Calculated properties

Calculations on SmHoBr<sub>3</sub> [C2/m] with r2SCAN+rVV10 yield a formation energy of -1.8 eV per atom.
Calculations on Na3Mg(CO3)(PO4) [P21/m] with r2SCAN + spin-orbit coupling yield a valence spin splitting of 0.00 meV, a valence spin splitting coefficient α of 0.00 eV Å, a conduction spin splitting of 0.00 meV and a conduction spin splitting coefficient α of 0.00 eV Å.
Calculations on Ba<sub>2</sub>AgIn<sub>3</sub>Sn<sub>4</sub> [P-4m2] with r2SCAN meta-GGA yield a states at the Fermi level of 0.32 per eV per atom.
With r2SCAN meta-GGA, we obtain for YTa3C4 [Cmmm] a nearest neighbours (Ta–C) of 2.20 Å and a nearest neighbours (Y–C) of 2.37 Å.
With r2SCAN+rVV10 shifted to the HSE06 gap, we obtain for ordered Sn<sub>0.5</sub>Ge<sub>0.5</sub>S [Pmc2<sub>1</sub>] a refractive index at long wavelengths of 3.40, an electronic permittivity of 11.6, a refractive index at 589 nm of 4.36, a birefringence at long wavelengths of 0.143, a birefringence at 589 nm of 0.151 and an onset of direct absorption at 1 per μm of 1.83 eV.
With r2SCAN meta-GGA, we obtain for Sc<sub>2</sub>Al<sub>3</sub>Si<sub>2</sub> [C2/m] a permittivity at 633 nm (ε1) of 3.7 and a permittivity at 633 nm (ε2) of 28.
With r2SCAN meta-GGA, we obtain for Y<sub>6</sub>MgSn<sub>2</sub>S<sub>14</sub> [P3] a shear modulus of 32.1 GPa, a Young's modulus of 82.4 GPa, a Poisson ratio of 0.29, a density of 4.06 g/cm³, a hydrostatic bulk modulus of 63.7 GPa and a universal anisotropy index of 0.22.
With r2SCAN+rVV10, we obtain for GeP<sub>2</sub>Se<sub>6</sub> [R3] an electrons per atom (filled shells, Ge 4s) of 1.4, a band centre from the valence band top (filled shells, Ge 4s) of -8.91 eV, an electrons per atom (filled shells, Ge 4p) of 2.2, an electrons per atom (filled shells, P 3p) of 3.1, an electrons per atom (filled shells, Se 4p) of 4.3 and a band centre from the valence band top (filled shells, Se 4p) of -2.35 eV.
Calculations on NaZnCrO4 [I-4] with r2SCAN+U yield a site moments (Cr) of 0.81 μB.
Calculations on Ti<sub>2</sub>VAlC [P4/mmm] with r2SCAN meta-GGA yield a quadrupole coupling size (V) of 16.6 MHz, a highest NQR line (V) of 3.55 MHz, a field gradient Vzz (Al) of -0.13 ×10²¹ V/m², a field gradient's asymmetry (Al) of 0.00, a quadrupole coupling size (Al) of 0.456 MHz and a highest NQR line (Al) of 0.137 MHz.
With r2SCAN meta-GGA, we obtain for La<sub>6</sub>CoCu<sub>2</sub> [P2<sub>1</sub>/c] a quadrupole coupling size (Cu) of 13.2 MHz and a highest NQR line (Cu) of 7.17 MHz.
Calculations on FeCo6 [I4/mmm] with r2SCAN meta-GGA yield a mean Bader charge (Fe) of 0.26 e and a mean Bader charge (Co) of -0.04 e.
Calculations on In11Te16 [P-4m2] with r2SCAN+rVV10 yield a states at Fermi level with spin-orbit coupling of 0.16 per eV per atom.
Calculations on Cd<sub>2</sub>Cl<sub>3</sub>F [C2/m] with r2SCAN+rVV10 yield a mean electron effective mass of 0.44 electron masses.
With r2SCAN meta-GGA, we obtain for YMg9Ag3 [C2/m] a unscreened plasma energy of free electrons of 4.83 eV, a least unscreened plasma energy over polarisations of 4.66 eV, a lowest plasmon of 10.48 eV, a plasmonic quality −ε1/ε2 at 633 nm of 0.61, a sunlight absorbed by an opaque piece of 26 % and a daylight through a 10 nm film of 24 %.
With r2SCAN+U+rVV10, we obtain for FrCoCl<sub>3</sub> [P6<sub>3</sub>/mmc] a nearest neighbours (Co–Cl) of 2.46 Å and a nearest neighbours (Fr–Cl) of 3.64 Å.